First-principles data

O vacancy with 2 added F atoms near the amorphous SiO$_2$/amorphous InGaZnO$_4$ interface, 2.2 Å deep in a-InGaZnO$_4$, measured from interface 1; HSE06 (remark: one site in one model; not checked against measurements); binding energy, positive = bound, referenced to 2 separate F interstitial atoms 5.1 Å into the amorphous InGaZnO$_4$, at E$_F$ = E$_C$(a-InGaZnO$_4$) 2.61 eV